{"compound": "SiC", "space_group": "F-43m", "system": "Al on Si's site at the Si core of the Lomer edge dislocation, Burgers vector 1/2⟨110⟩, line along ⟨110⟩, glide plane (001), core structure: 5/7 ring, one defect per 12.3 Å of line", "method": "dielectric-dependent r²SCAN hybrid on r²SCAN geometries", "remark": "the same calculation in r2SCAN missed its lab check in Si; the crystal between the cell's cores is strongly sheared", "E_b to the dislocation (q = -1, E_b > 0 attractive) [eV]": 0.72}